DFT results

1. monoclinic ZrO2 (P21/c), Mo on Zr's site, charge +1, spin 1/2, about C1 symmetry, nucleus: Mo with 7 O at 1.88 to 2.31 Å, part of the defect and with the most spin: PBEsol on HSE06 geometries local spin population from Voronoi analysis 0.750 electrons
2. CuCl2 surface with (001) orientation, reaction Cu* + Cl* + H2O(g) → Cu(OH)* + HCl(g) at a top Cu atom (originally bonded to 4 Cl), 1.67 nm² slab cell: RPBE//r²SCAN+rVV10 (remark: not checked against measurements; a lower magnetic state may exist; its electronic state is in doubt) ligand uptake energy (negative = exothermic) 0.34 eV